DFT results

| Crystal | Space group | Case | Functional | Remark | Result |
|---|---|---|---|---|---|
| ordered PbCdS1.5Te0.5 | No. 160 | - | SevenNet-l3i5 (machine-learned potential) | - | enthalpy of formation -0.46 eV per atom |
| NiN4H6O4 | C2/m | - | GAM | doubtful | hole effective mass mh* harmonically averaged over directions 6.766 m_e |
| S5Se5Sn3Ti2 | No. 8 | (001) biaxial strain, ε = +1.5% | r²SCAN+D3(BJ) | - | largest Ti–ligand distance in the first coordination shell 2.737 Å; εzz (z normal to the (001) plane) -1.190 % |
| Cd2Pt6Si | No. 12 | - | DFT-r2SCAN | doubtful | density of states within about 0.2 eV of the Fermi energy 0.413 states/eV per atom |
| CoCu3Ti4 | No. 107 | (001) biaxial strain, ε = -0.8% | DFT-HSE06 | - | atomic volume 13.9 Å3/atom |
| CdCu2HfSe4 | No. 121 | ε_[001] = -0.5%, uniaxial | DFT-r2SCAN | - | calculated minimum direct energy gap 1.272 eV |
| Mo2NbO8W | No. 10 | - | DFT-PBEsol | - | density of states within about 0.4 eV of the Fermi energy 0.423 states/eV per atom |
| IrPt5TaW | No. 38 | - | DFT-r2SCAN | - | density of states within about 0.2 eV of the Fermi energy 0.578 states/eV per atom; shear modulus (VRH average) 110.2 GPa; VRH-averaged elastic modulus E 294.9 GPa; isotropic Poisson ratio (VRH) 0.338; vL (polycrystal) 4.650 km/s; transverse sound velocity vt of the polycrystalline aggregate 2.303 km/s |
| KNbO3 | P4mm | +3.6% shear strain between [110] and [001] | DFT (LDA) | doubtful: the cells may differ in a second way, such as a distortion that only some of them made, so their differences needn't come from the stated change | me* 0.41 m_e |
| Au6InSn | No. 187 | - | PET-OMAD-S (machine-learned potential) | - | atomic volume 18.2 Å3/atom |
| Co4Ni2Pd3 | No. 12 | - | PBEsol+DMFT | - | largest paramagnetic-state d-shell local moment at long times 1.481 Bohr magnetons; maximum instantaneous local moment of a d shell 1.840 Bohr magnetons; quasi-particle mass in units of the bare band mass 3.542 |
| ordered Ba3Si0.5Ge0.5O | No. 121 | ε_[110] = -1.5%, uniaxial | DFT-r2SCAN | - | length of lattice vector a 7.520 Å; lattice constant c 10.82 Å; mass per unit volume 5.193 g/cm3; avg. NN distance rNN 2.851 Å; shortest Ge–X distance (X in the first shell) 3.424 Å; largest Ge–ligand distance in the first coordination shell 3.760 Å |
| ordered Cd0.5Zn0.5Te | No. 39 | - | DFT-HSE06 | - | relative energy vs. I-42d ordering 2.106 meV per atom |
| KNCO | R3m | - | vdW-DF-cx | doubtful | hole effective mass mh* harmonically averaged over directions 2.546 m_e |
| HfNZr2 | No. 36 | (010) biaxial strain, ε = -3% | PET-OMat-S (machine-learned potential) | - | atomic volume 17.3 Å3/atom |
| LiPd2Pt | No. 123 | constrained to the MgPtPd2 lattice | PET-OMat-S (machine-learned potential) | - | shear modulus (VRH average) 30.97 GPa; VRH-averaged elastic modulus E 83.96 GPa; stiffness matrix element C11 118.3 GPa; stiffness matrix element C12 71.74 GPa; stiffness matrix element C13 95.77 GPa; stiffness matrix element C33 126.4 GPa |